Simulation summary

crystal; symmetry; system; functional; specific surface energy [J/m2]
Ba4In6O13; Iba2; (211) surface; r2SCAN meta-GGA; 0.98